First-principles data

rhombohedral AgScNa2Cl6 [R3, No. 146], neutral Cl-site vacancy (site 1 of 2), 30-atom simulation cell by PBEsol (remark: doubtful) -> net spin magnetic moment per cell 1 μ_B
trigonal HgSbP [P3m1, No. 156] by PBEsol -> incompressibility 50 GPa
trigonal Rb2HfF6 (rubidium hexafluorohafnate(IV)) [P-3m1, No. 164] by r2SCAN0 -> theoretical maximum bandgap in the neighbourhood of the Fermi energy 10.86 eV, theoretical HOMO-LUMO energy gap ΔE_HL 10.86 eV
tetragonal Cu2HgI4 (copper tetraiodomercurate) [P-42m, No. 111], Ga substitutional on Hg, 1 out of 4 by r2SCAN+D4 -> substitution energy 0.26 eV
tetragonal GaNi3Pt4 [I4/mmm, No. 139] by PBEsol -> DOS within ~0.2 eV of E_F 1.208 states/eV per atom, spin polarization near E_F -43.62 %, arithmetic mean of the Voigt and Reuss shear moduli 90.54 GPa, Young's modulus (Voigt–Reuss–Hill average) 241.5 GPa, elastic stiffness coefficient c11 340.1 GPa, elastic stiffness coefficient c12 195.8 GPa
NiAs-type CoS [P63/mmc], (10-10) surface, 14.3 Å film by LDA -> work function 5.45 eV [experiment: CoS (P63/mmc): work function = 4.21 eV (powder, UPS)]
tetragonal ordered CuSe0.5Te0.5 [I-42d, No. 122] by PBEsol+DMFT -> largest lasting magnetic moment of any d shell in the paramagnetic regime 0.012 μ_B, maximum instantaneous local moment of a d shell 0.421 μ_B, m*/m_band 1.009
monoclinic Zn2CdS3 [Cm, No. 8], neutral Cd-site vacancy (site 1 of 2), 36-site supercell, all Δμ = 0 relative to the elemental phases by HSE06 (remark: doubtful: it includes the strain energy of another functional's geometry) -> formation energy 4.96 eV
monoclinic ordered Zr0.5Ti0.5S2 [P2/m, No. 10], freestanding sheet, 2-layer-thick film by HSE06+D3 -> cleavage energy E_cl 0.28 J m-2
tetragonal ordered Cd0.5Hg0.5Se [I-42d, No. 122], Bi substitutional on Se, 1 out of 16 by r2SCAN -> lattice constant a 6.131 Å, unit cell dimension c 12.61 Å, mean dopant–neighbour distance over the 4 closest atoms 2.834 Å, volume change per atom 1.437 %
tetragonal SnZn3Ag12 [P4/mmm, No. 123], neutral Zn on the Ag site (site 5 of 5), 32-site supercell, all Δμ = 0 relative to the elemental phases by LDA (remark: doubtful: it includes the strain energy of another functional's geometry) -> formation energy 0.09 eV
rhombohedral HfYP2 [R-3m, No. 166] by PET-MAD-S 1.6 (machine-learned potential) -> incompressibility 110 GPa
(010) monoclinic HgAg2SiSe3Te surface [Cm, No. 8], 16.7 Å slab by PBEsol -> valence band maximum below the vacuum level 5.56 eV
Zr3Ta2Ti3Si8 [Pm], neutral Ta vacancy (site 2 of 2), 32-atom cell by r2SCAN -> DOS within ~0.4 eV of E_F 0.395 states/eV per atom
half-Heusler RuVSb [F-43m, No. 216], Ir substitutional on Ru, 1 out of 8 by r2SCAN (remark: doubtful: the moment doesn't fit the electron count, so bands are partly filled on this k-mesh) -> net spin magnetic moment per cell 0.778 μ_B, maximum site-projected spin moment 0.182 μ_B
hexagonal Hf2CSi [P6_3/mmc, No. 194] by r2SCAN -> DOS within ~0.4 eV of E_F 0.330 states/eV per atom
(010) orthorhombic InMgLiO3 surface [Imm2, No. 44], 8.6 Å slab by SevenNet-0+D3(BJ) (machine-learned potential) -> surface energy σ 1.15 J m-2
(100) monoclinic Co2Ge3O8 surface [C2/m, No. 12], 14.3 Å slab by r2SCAN -> maximum site-projected spin moment 2.595 μ_B
SrCa3Al4O10 [P1] by rigid-ion Morse (force field) -> volume 11.6 Å³/atom
RbIF, (101) surface slab, thickness ≈ 8 Å, indices referred to the ordered cell, Cs substituted for the outermost Rb by HLE17 -> EA 3.34 eV
Mg2Si [P-62m], (10-10) surface, 18.2 Å film by HSE06 -> work function 3.68 eV
Na2Li2PbSb2, (10-11) film, about 8 Å thick (on the ordered crystal's own axes), with In for the outermost Li by HSE06 -> EA 3.55 eV
trigonal PdRh [P3m1, No. 156] by optB88-vdW -> DOS within ~0.2 eV of E_F 1.711 states/eV per atom, mean carrier speed at the Fermi energy 2.761 10⁵ m/s
(110) tetragonal Al3ZnY4 surface [P4/mmm, No. 123], 12.4 Å slab by r2SCAN -> mean nearest-neighbour distance 3.076 Å, extent of the slab's atomic coordinates along the surface normal 10.40 Å, smallest interatomic separation 3.011 Å